DFT results

monoclinic germanium phosphide was studied in r2SCAN+rVV10 with independent particles and G0W0's gap, at 1064 nm, where its birefringence at 1064 nm, if that lies below the direct gap equals 0.056 and its refractive index at 1064 nm, if that lies below the direct gap equals 3.49. NaInTe<sub>2</sub> (space group I4/mcm, No. 140) was studied in r2SCAN+rVV10 with independent particles and G0W0's gap, at 1064 nm, where its birefringence at 1064 nm, if that lies below the direct gap equals 0.317 and its refractive index at 1064 nm, if that lies below the direct gap equals 2.86.